Computed values

Task: estimate the r2SCAN result for a (112̄0)-oriented surface of NbTaC₂ (#160) (slab thickness = 9.3 Å).
Answer: density of states within about 0.2 eV of the Fermi energy 0.302 states/eV per atom

Task: estimate the v2-sregTM result for AgRh₄La₂As₃ (#21).
Answer: density of states within about 0.4 eV of the Fermi energy 0.560 states/eV per atom

Q: What does LDA give for the Si_N defect in La₄NS₃Cl₃ (#186) (sublattice concentration 1/4)?
A: The cell spin magnetic moment is 1 Bohr magnetons and the highest spin magnetic moment among all atomic sites is 0.468 Bohr magnetons.

Q: What does PBEsol+DMFT give for Fe9CoPt2 (P4/mmm)?
A: The largest long-lived d-shell local moment in the paramagnetic state is 2.340 Bohr magnetons and the max. instantaneous d moment is 2.639 Bohr magnetons.

Q: What does r2SCAN+D3(BJ) give for the Be_Ge defect in rutile germanium dioxide (sublattice concentration 1/8)?
A: The substitution energy is 3.33 eV.

Task: estimate the MACE-MPA-0 (machine-learned potential) result for the neutral Sc_Ir defect in BiIrSc (#216) (24-atom cell, μ_i = μ_i(pure element)).
Answer: defect formation enthalpy ΔH_f 1.64 eV

Q: What does r2SCAN give for Nb6Mo6Pb2SiGe (R3)?
A: The D_calc is 10.12 g/cm3, the avg. NN distance r_NN is 2.578 Å, the cell length a is 7.253 Å, the length of lattice vector c is 17.80 Å, the mean bond length at the Ge site for 12-fold coordination is 2.867 Å and the mean bond length at the Si site for 12-fold coordination is 2.835 Å.

Task: estimate the EV93 result for the Ir_Co defect in CoFeAs (#157) (sublattice concentration 1/9).
Answer: density of states within about 0.4 eV of the Fermi energy 0.848 states/eV per atom, spin polarization near E_F -49.58 %, cell spin magnetic moment 21.56 Bohr magnetons and highest spin magnetic moment among all atomic sites 2.484 Bohr magnetons

Task: estimate the PBEsol result for the As_N defect (site 3 of 4) in GaIn₅N₄Sb₂ (#8) (doped with 12.5% arsenic).
Answer: density of states within about 0.4 eV of the Fermi energy 0.174 states/eV per atom

Q: What does SG4 give for Po₂Bi₂S (#166) (remark: doubtful: it includes the strain energy of another functional's geometry)?
A: The E_f is -0.21 eV atom⁻¹.

Task: estimate the r2SCAN result for a (101)-oriented surface of Ga₂Ca₄N (#141) (slab thickness = 9.3 Å).
Answer: surface energy per unit area 0.76 J m⁻²

Q: What does r2SCAN give for the La_Y defect in Ru₂YCP (#15) (sublattice concentration 1/6)?
A: The cell length a is 3.812 Å, the lattice parameter b is 10.97 Å, the length of lattice vector c is 7.051 Å, the average distance from the impurity site to the 4 nearest atoms is 2.716 Å and the atomic volume change ΔΩ/Ω_0 is 1.212 %.

Q: What does HISS give for a (112̄0)-oriented surface of ZnCd₂MgS₄ (#160) (slab thickness = 10.0 Å) (remark: doubtful: it includes the strain energy of another functional's geometry)?
A: The surface energy per unit area is 0.48 J m⁻².

Task: estimate the PBEsol result for the Pb_Ag defect in NbAgCs₂S₄ (#2) (sublattice concentration 1/4).
Answer: computed maximum bandgap in the neighbourhood of the Fermi energy 1.360 eV and computed occupied-unoccupied gap 0.337 eV

Q: What does HSE06 give for a (110)-oriented surface of PdCsBr₃ (#15) (slab thickness = 6.3 Å)?
A: The ionisation energy is 6.00 eV.

Q: What does HSE06 give for Zr substituting for Hf in ScHf2B6 (P-31m) (1 in 12) (remark: doubtful: it includes the strain energy of another functional's geometry)?
A: The substitution energy is 0.06 eV.

Task: estimate the PET-MAD-S 1.6+D3(BJ) (machine-learned potential) result for a (001)-oriented surface of gallium tantalate (#12) (slab thickness = 12.8 Å).
Answer: surface energy per unit area 0.73 J m⁻²

Task: estimate the PBEsol+U result for an ultrathin sheet of Mn₂MgO₈.
Answer: ionisation energy 8.35 eV

Task: estimate the r2SCAN result for PdRhSc₂ (#123).
Answer: density of states within about 0.4 eV of the Fermi energy 0.565 states/eV per atom

Q: What does r2SCAN give for the Rh_Co defect in CoZr₄P (#124) (sublattice concentration 1/4)?
A: The density of states within about 0.4 eV of the Fermi energy is 0.905 states/eV per atom.

Task: estimate the AM05 result for the Pb_In defect in In₃RhLa₃Si₂ (#157) (sublattice concentration 1/9) (remark: doubtful: it includes the strain energy of another functional's geometry).
Answer: substitution energy 0.53 eV

Task: estimate the SOGGA result for an ultrathin sheet of ZnSn₂O₃ (#59) (1 layer thick).
Answer: conduction band minimum below the vacuum level 2.47 eV

Task: estimate the r2SCAN+D3(BJ) result for the Te_I defect (site 2 of 5) in cadmium iodide (#164) (sublattice concentration 1/30).
Answer: cell spin magnetic moment 1 Bohr magnetons and highest spin magnetic moment among all atomic sites 0.489 Bohr magnetons

Task: estimate the PET-OMat-S (machine-learned potential) result for a (010)-oriented surface of BiY₃Te₂ (#12) (slab thickness = 13.0 Å).
Answer: surface energy per unit area 0.58 J m⁻²

Task: estimate the HSE06 result for a (010)-oriented surface of AlNaAsO₄F (#15) (slab thickness = 8.5 Å).
Answer: conduction band minimum below the vacuum level 3.61 eV

Q: What does PBEsol give for Ba3SrSnS5 (Cm) (remark: doubtful)?
A: The hole effective mass m_h* harmonically averaged over directions is 0.456 m₀.

Task: estimate the GW (G₀W₀@r2SCAN) result for GaIn₂As₃ (#36).
Answer: computed bandgap energy 0.60 eV

Task: estimate the PBEsol result for the neutral Si_Pd defect in PdLa₂Si₃ (#69) (24-atom cell, μ_i = μ_i(pure element)).
Answer: defect formation enthalpy ΔH_f 1.04 eV

Q: What does PET-OMAD-S (machine-learned potential) give for a (112̄0)-oriented surface of SnPdAg₂ (#187) (slab thickness = 4.5 Å)?
A: The surface energy per unit area is 0.84 J m⁻².

Q: What does SevenNet-0+D3(BJ) (machine-learned potential) give for the Sb_Te defect in Y₂Se₂Te (#71) (sublattice concentration 1/7)?
A: The substitution energy is 1.16 eV.

Task: estimate the HSE06 result for a (010)-oriented surface of Al₃InAs₃Sb (#8) (slab thickness = 4.2 Å).
Answer: conduction band minimum below the vacuum level 3.48 eV

Task: estimate the r2SCAN result for a (100)-oriented surface of Rh₄Ir₅ (#139) (slab thickness = 8.1 Å) (remark: doubtful).
Answer: density of states within about 0.2 eV of the Fermi energy 1.328 states/eV per atom